First-principles data

Q: What does HISS give for vanadium in an interstitial position in elemental silicon-I (N↑ − N↓ equivalent to 4 μB at q = +1 and 5 μB at q = 0) (remark: the spin is unsure; this level is far from its measurements; such barriers missed their lab check, and real ones can be far lower)?
A: The classical capture barrier from the configuration-coordinate curves (electron capture at charge +1) is 0.00 eV and the Marcus capture barrier (electron capture at charge +1) is 0.00 eV.

Q: What does DD-r2SCAN give for interstitial Rh in β-Si3N4 [P63/m] (net spin 1 μB at charge -2 and 0 μB at charge -3) (remark: one charge is never the lowest (negative U); the same atoms are lower as another defect; such barriers missed their lab check, and real ones can be far lower)?
A: The classical capture barrier from the configuration-coordinate curves (electron capture at charge -2) is 0.04 eV and the Marcus capture barrier (electron capture at charge -2) is 0.10 eV.

Q: What does HISS give for the complex formed by a Mn dopant on a Ga site and a Ga-site vacancy in wurtzite gallium(III) nitride (N↑ − N↓ equivalent to 3 μB at q = -2 and 4 μB at q = -3) (remark: a lower electronic state was found; from an extrapolated curve; such barriers missed their lab check, and real ones can be far lower)?
A: The classical capture barrier from the configuration-coordinate curves (hole capture at charge -3) is 1.10 eV.

Q: What does r²SCAN give for C in an interstitial position in monoclinic hafnium dioxide [P2_1/c, monoclinic] (μ_tot(q = 0) = 0 μB, μ_tot(q = -1) = 1 μB, q = -1 in a metastable atomic configuration) (remark: a lower electronic state was found; one charge is never the lowest (negative U); from an extrapolated curve; such barriers missed their lab check, and real ones can be far lower)?
A: The classical capture barrier from the configuration-coordinate curves (electron capture at charge 0) is 0.07 eV and the Marcus capture barrier (electron capture at charge 0) is 0.08 eV.

Q: What does HSE give for a Si-site vacancy in zinc-blende Si0.5Ge0.5 (atomically ordered alloy, net magnetization 3 μB/cell (q = -1), 2 μB/cell (q = -2)) (remark: the spin is unsure; such barriers missed their lab check, and real ones can be far lower)?
A: The classical capture barrier from the configuration-coordinate curves (electron capture at charge -1) is 0.13 eV, the Marcus capture barrier (electron capture at charge -1) is 0.01 eV and the Marcus capture barrier (hole capture at charge -2) is 0.69 eV.

Task: estimate the DD-r2SCAN result for a Cu dopant on an In site in cubic indium sesquioxide (In site, CN = 6 (O), d_avg = 2.18 Å, M = 3 μB (q = +1), 2 μB (q = 0)) (remark: the spin is unsure; from an extrapolated curve; such barriers missed their lab check, and real ones can be far lower).
Answer: classical capture barrier from the configuration-coordinate curves (electron capture at charge +1) 0.53 eV and Marcus capture barrier (electron capture at charge +1) 0.64 eV

Q: What does HISS give for a Ca dopant on a Zr site in monoclinic zirconium oxide [P2_1/c, monoclinic] (N↑ − N↓ equivalent to 1 μB at q = -1 and 0 μB at q = -2) (remark: one charge is never the lowest (negative U); the host also self-traps holes; from an extrapolated curve; such barriers missed their lab check, and real ones can be far lower)?
A: The classical capture barrier from the configuration-coordinate curves (hole capture at charge -2) is 0.00 eV and the Marcus capture barrier (hole capture at charge -2) is 0.00 eV.

Task: estimate the r²SCAN result for a Cr dopant on a Si site in 4H-carborundum [P6_3mc, hexagonal] (quasi-cubic Si site, spin moment 3 μB in charge state -1 and 4 μB in charge state -2) (remark: one charge would lose its carrier to a band; such barriers missed their lab check, and real ones can be far lower).
Answer: classical capture barrier from the configuration-coordinate curves (electron capture at charge -1) 0.16 eV and Marcus capture barrier (electron capture at charge -1) 0.16 eV

Task: estimate the HSE result for a Pt dopant on a Ga site in InGaZnO4 (indium gallium zinc oxide) [P2/m, monoclinic] (ordered cation arrangement, net magnetization 1 μB (q = 0), 0 μB (q = -1)) (remark: from an extrapolated curve; such barriers missed their lab check, and real ones can be far lower).
Answer: classical capture barrier from the configuration-coordinate curves (hole capture at charge -1) 0.31 eV

Q: What does r²SCAN give for the complex formed by a B dopant on a Si site and an O-site vacancy in α-quartz silicon dioxide [P3_221, trigonal] (μ_tot(q = +1) = 0 μB, μ_tot(q = 0) = 1 μB, q = 0 in a metastable atomic configuration) (remark: one vibration describes it poorly; from an extrapolated curve; such barriers missed their lab check, and real ones can be far lower)?
A: The classical capture barrier from the configuration-coordinate curves (electron capture at charge +1) is 0.17 eV, the Marcus capture barrier (electron capture at charge +1) is 0.05 eV and the Marcus capture barrier (hole capture at charge 0) is 0.10 eV.

Task: estimate the r²SCAN result for a N dopant on an O site in β-gallia [C2/m, monoclinic] (O site with 3 Ga ligands, mean bond length 1.91 Å, net spin moment 0 μB when the charge is +3 and 1 μB when it is +2, metastable geometry at charge +3) (remark: one charge is never the lowest (negative U); a lower electronic state was found; one charge would lose its carrier to a band; the host also self-traps holes; such barriers missed their lab check, and real ones can be far lower).
Answer: classical capture barrier from the configuration-coordinate curves (hole capture at charge +2) 0.45 eV

Task: estimate the DD-r2SCAN result for Ir on In's site in zinc-blende InP [F-43m] (net spin 1 μB at charge +1 and 2 μB at charge 0) (remark: the spin is unsure; from an extrapolated curve; such barriers missed their lab check, and real ones can be far lower).
Answer: classical capture barrier from the configuration-coordinate curves (electron capture at charge +1) 0.46 eV and classical capture barrier from the configuration-coordinate curves (hole capture at charge 0) 0.52 eV